{"compound": "potassium silver chloride (K3AgCl4)", "space_group": "R3m, #160", "method": "DFT-r2SCAN", "density [g/cc]": 2.50, "energy relative to competing phases [meV atom⁻¹]": 34, "cohesive energy (E_coh) [eV atom⁻¹]": 3.13}
{"compound": "calcium mercury telluride (Ca2HgTe)", "space_group": "Cmcm, #63", "method": "DFT-r2SCAN", "density [g/cc]": 5.49, "cohesive energy (E_coh) [eV atom⁻¹]": 2.90, "DOS(E_F) [per eV per atom]": 0.405}
{"compound": "intermetallic Ta2Pt2GaAl", "space_group": "P-4m2, #115", "method": "DFT-r2SCAN", "density [g/cc]": 12.88, "energy relative to competing phases [meV atom⁻¹]": 11, "cohesive energy (E_coh) [eV atom⁻¹]": 6.35}
{"compound": "Na2S2O7", "space_group": "P-1", "experiment": "density = 2.66 g/cm³ (298 K)", "method": "DFT-r2SCAN", "density [g/cc]": 2.64, "energy relative to competing phases [meV atom⁻¹]": -89, "cohesive energy (E_coh) [eV atom⁻¹]": 4.29}
{"compound": "Ca2HoSbO6", "space_group": "Pc, #7", "method": "DFT-r2SCAN", "density [g/cc]": 5.94, "energy relative to competing phases [meV atom⁻¹]": -17}
{"compound": "Sr7ClF13", "space_group": "P3, #143", "method": "DFT-r2SCAN", "density [g/cc]": 4.48, "energy relative to competing phases [meV atom⁻¹]": 40, "cohesive energy (E_coh) [eV atom⁻¹]": 5.31}
{"compound": "coesite (SiO2)", "space_group": "C2/c", "experiment": "density = 2270 kg/m³ (α tridymite), cohesive energy = 6.3685 eV per atom (coesite, 0 K)", "method": "DFT-r2SCAN", "density [g/cc]": 2.90, "energy relative to competing phases [meV atom⁻¹]": 14, "cohesive energy (E_coh) [eV atom⁻¹]": 6.46}
{"compound": "Sm4Mn3Sb2O6", "space_group": "I4/mmm, #139", "method": "DFT-r2SCAN", "density [g/cc]": 7.18, "energy relative to competing phases [meV atom⁻¹]": 65, "DOS(E_F) [per eV per atom]": 0.21}
{"compound": "ε-TiH2", "space_group": "I4/mmm", "experiment": "density = 3.91 g/cm³ (face-centred tetragonal)", "method": "DFT-r2SCAN", "density [g/cc]": 3.85, "energy relative to competing phases [meV atom⁻¹]": -65, "DOS(E_F) [per eV per atom]": 0.28}
{"compound": "RuBe2Si", "space_group": "I4/mmm", "method": "DFT-r2SCAN", "density [g/cc]": 5.79, "cohesive energy (E_coh) [eV atom⁻¹]": 4.91, "DOS(E_F) [per eV per atom]": 0.339}
{"compound": "intermetallic NaAgIn4Pb", "space_group": "P4/mmm, #123", "method": "DFT-r2SCAN", "density [g/cc]": 7.34, "energy relative to competing phases [meV atom⁻¹]": 36, "cohesive energy (E_coh) [eV atom⁻¹]": 2.43, "DOS(E_F) [per eV per atom]": 0.41}
{"compound": "intermetallic LaGaAl", "space_group": "P-6m2, #187", "method": "DFT (LDA)", "density [g/cc]": 5.64, "DOS(E_F) [per eV per atom]": 0.61}